r²SCAN+rVV10 gives orthorhombic lithium selenoindate an atomic volume of 25.9 Å³/atom.